Simulation summary

r²SCAN gives CsRbNa2S2 (P4mm) a lattice constant a of 4.753 Å and a lattice constant c of 7.737 Å.
GGA-PBEsol gives CoZnSnO4 (Imma) a lattice constant a of 5.844 Å, a lattice constant b of 6.259 Å and a lattice constant c of 8.713 Å.